Calculated properties

Within phonons at Γ and the response to a field (r2SCAN+rVV10), PbCuScTe3 (space group Cmcm) (temperature: 600, bands: hse06, carriers: electrons, doping: 19) is found to have a static dielectric constant used in AMSET of 87.9 and an effective polar phonon energy of 12 meV.
Within phonons at Γ and the response to a field (r2SCAN+rVV10), CuInMgTe3 (space group Cm, #8) is found to have a static dielectric constant used in AMSET of 10.7 and an effective polar phonon energy of 23 meV.
Within phonons at Γ and the response to a field (r2SCAN+D4), GeI2La2 (space group R-3m, #166) (temperature: 900, bands: hse06, carriers: electrons, doping: 19) is found to have a static dielectric constant used in AMSET of 24.8 and an effective polar phonon energy of 21 meV.
Within phonons at Γ and the response to a field (r2SCAN+rVV10), Cd2SbAs (space group Pca21) (temperature: 600, bands: hse06, carriers: holes, doping: 19) is found to have a static dielectric constant used in AMSET of 29.3 and an effective polar phonon energy of 11 meV.
Within phonons at Γ and the response to a field (r2SCAN), Fe2Ga4GeZn (space group Pnnm, #58) (temperature: 600, bands: hse06, carriers: holes, doping: 19) is found to have a static dielectric constant used in AMSET of 40.5 and an effective polar phonon energy of 33 meV.
Within phonons at Γ and the response to a field (r2SCAN), YGeSbTe4 (space group P21/m) is found to have a static dielectric constant used in AMSET of 27.2 and an effective polar phonon energy of 15 meV.
Within phonons at Γ and the response to a field (r2SCAN), ordered Hg0.75Zn0.25S (space group I-42m, #121) (temperature: 600, bands: hse06, carriers: electrons, doping: 19) is found to have a static dielectric constant used in AMSET of 19.8 and an effective polar phonon energy of 21 meV.
Within phonons at Γ and the response to a field (r2SCAN+rVV10), Au3AsS3 (space group R3c) (temperature: 600, carriers: electrons, doping: 19) is found to have a static dielectric constant used in AMSET of 10.2 and an effective polar phonon energy of 23 meV.
AgCu3O2 (space group R-3m, #166) (temperature: 600, bands: hse06, carriers: electrons, doping: 19) was studied in phonons at Γ and the response to a field (r2SCAN+U), where its static dielectric constant used in AMSET equals 8.4 and its effective polar phonon energy equals 24 meV.
Within phonons at Γ and the response to a field (r2SCAN+rVV10), Mg3Sb2 (space group P213) (temperature: 300, bands: hse06, carriers: electrons, doping: 19) is found to have a static dielectric constant used in AMSET of 14.9 and an effective polar phonon energy of 30 meV.
Na3HTe (space group Pnma) was studied in phonons at Γ and the response to a field (r2SCAN), where its static dielectric constant used in AMSET equals 10.9 and its effective polar phonon energy equals 34 meV.
PdSSe (space group Pca21, #29) (temperature: 900, bands: hse06, carriers: electrons, doping: 19) was studied in phonons at Γ and the response to a field (r2SCAN+rVV10), where its static dielectric constant used in AMSET equals 14.5 and its effective polar phonon energy equals 16 meV.
hexagonal antiperovskite Ba3NSb (temperature: 600, bands: hse06, carriers: holes, doping: 19) was studied in phonons at Γ and the response to a field (r2SCAN+rVV10), where its static dielectric constant used in AMSET equals 32.5 and its effective polar phonon energy equals 24 meV.
Cu4MgNb2Te8 (space group C2) (temperature: 600, bands: hse06, carriers: holes, doping: 19) was studied in phonons at Γ and the response to a field (r2SCAN), where its static dielectric constant used in AMSET equals 8.4 and its effective polar phonon energy equals 18 meV.
BaCdP2Pb (space group R-3m, #166) (temperature: 600, bands: hse06, carriers: holes, doping: 19) was studied in phonons at Γ and the response to a field (r2SCAN), where its static dielectric constant used in AMSET equals 19.4 and its effective polar phonon energy equals 30 meV.
LiTiCoSi (space group F-43m) (temperature: 900, bands: hse06, carriers: holes, doping: 19) was studied in phonons at Γ and the response to a field (r2SCAN), where its static dielectric constant used in AMSET equals 34.6 and its effective polar phonon energy equals 44 meV.
changchengite (BiIrS) (temperature: 600, bands: hse06, carriers: holes, doping: 19) was studied in phonons at Γ and the response to a field (r2SCAN+rVV10), where its static dielectric constant used in AMSET equals 25.6 and its effective polar phonon energy equals 20 meV.
Within phonons at Γ and the response to a field (r2SCAN+rVV10), AsScTe3 (space group C2/m, #12) (temperature: 600, bands: hse06, carriers: holes, doping: 19) is found to have a static dielectric constant used in AMSET of 25.6 and an effective polar phonon energy of 14 meV.
Within phonons at Γ and the response to a field (r2SCAN+rVV10), SnS (space group P213) (temperature: 300, bands: hse06, carriers: holes, doping: 19) is found to have a static dielectric constant used in AMSET of 17.2 and an effective polar phonon energy of 30 meV.
Within phonons at Γ and the response to a field (r2SCAN+rVV10), BiGeTe3 (space group P-31m, #162) (temperature: 900, bands: hse06, carriers: holes, doping: 19) is found to have a static dielectric constant used in AMSET of 28.4 and an effective polar phonon energy of 14 meV.
Te7S2 (space group C2) (temperature: 300, bands: hse06, carriers: holes, doping: 19) was studied in phonons at Γ and the response to a field (r2SCAN+rVV10), where its static dielectric constant used in AMSET equals 25.1 and its effective polar phonon energy equals 13 meV.
ordered Sn0.5Ge0.5Te (space group R3m, #160) was studied in phonons at Γ and the response to a field (r2SCAN), where its static dielectric constant used in AMSET equals 24.4 and its effective polar phonon energy equals 20 meV.
Within phonons at Γ and the response to a field (r2SCAN), GePbSnTe3 (space group Cm, #8) (temperature: 600, bands: hse06, carriers: holes, doping: 19) is found to have a static dielectric constant used in AMSET of 83.7 and an effective polar phonon energy of 15 meV.
Within phonons at Γ and the response to a field (r2SCAN), CsScTe2 (space group R-3m) (temperature: 900, bands: hse06, carriers: electrons, doping: 19) is found to have a static dielectric constant used in AMSET of 14.1 and an effective polar phonon energy of 21 meV.